At the DFT-r2SCAN level, orthorhombic sodium nickel oxide (010) [No. 59] (film thickness 4.5 Å) shows a WF of 4.12 eV.

At the DFT (LDA) level, hexagonal CaZnPb (11-20) [No. 186] (film thickness 11.8 Å) shows a WF of 3.88 eV.

At the DFT-HSE06 level, tetragonal SrCo2GeP (100) [No. 107] (film thickness 7.5 Å) shows a WF of 3.95 eV.

At the DFT-PBEsol level, tetragonal Pd7SnGe2 (100) [No. 139] (film thickness 6.0 Å) shows a WF of 4.64 eV.

According to DFT-HSE06, rhombohedral Ba2NiP (11-20) [No. 160] (film thickness 6.1 Å) has a WF of 2.05 eV.

At the DFT-r2SCAN level, tetragonal TaNi (001) [No. 129] (film thickness 11.5 Å) shows a WF of 4.57 eV.

At the DFT (LDA) level, cubic TiVMoCo (110) [No. 216] (film thickness 8.4 Å) shows a WF of 4.88 eV.

At the DFT-r2SCAN level, tetragonal Pt3Ag5 (110) [No. 123] (film thickness 5.9 Å) shows a WF of 4.76 eV.

According to HSE03, monoclinic CoPd2 (001) [No. 12] (film thickness 11.9 Å) has a WF of 4.58 eV.

According to DFT (LDA), trigonal Au6GeBi2 (0001) [No. 164] (film thickness 12.3 Å) has a WF of 4.92 eV.

At the HISS level, the (001) surface of MoRh2 [Pnma] (4.1 Å film) shows a WF of 3.99 eV.

At the DFT-PBEsol level, the (010) surface of La2RhGa [P21/m] (3.9 Å film) shows a WF of 3.06 eV.

According to DFT-PBEsol, the (001) surface of OsGa2 [Fddd] (10.9 Å film) has a WF of 4.71 eV.

At the DFT-r2SCAN level, the (100) surface of SrAu2Sn2 [P4/nmm] (9.3 Å film) shows a WF of 3.92 eV.

At the DFT-PBEsol level, tetragonal Ca5Pd4Ag (101) [No. 123] (film thickness 13.7 Å) shows a WF of 3.42 eV.

At the DFT-r2SCAN level, a slab model of the (100) surface of TiPt8 (roughly 8 Å in thickness, outermost Pt sites occupied by Rh) shows a WF of 4.38 eV.

According to vdW-DF3-opt2, orthorhombic Sc2Ru3Al (010) [No. 65] (film thickness 6.6 Å) has a WF of 4.57 eV.

At the DFT-PBEsol level, trigonal In2Sn7 (10-10) [No. 162] (film thickness 19.7 Å) shows a WF of 4.00 eV.

At the DFT-HSE06 level, a slab model of the (010) surface of Hf2CuGe (~8 Å thick, indexed on the ordered crystal's axes) shows a WF of 3.61 eV.

At the optB88-vdW level, tetragonal CoPtNi2 (100) [No. 139] (film thickness 9.0 Å) shows a WF of 4.97 eV.

At the DFT-HSE06 level, tetragonal NbIr8 (110) [No. 139] (film thickness 11.6 Å) shows a WF of 5.23 eV.

According to DFT-PBEsol, the (100) surface of InAu2Sb [Pmmn] (6.5 Å film) has a WF of 4.60 eV.

At the DFT-r2SCAN level, orthorhombic YAuSi (001) [No. 62] (film thickness 7.7 Å) shows a WF of 2.98 eV.

According to DFT (LDA), hexagonal V2RhC (11-20) [No. 194] (film thickness 7.1 Å) has a WF of 4.01 eV.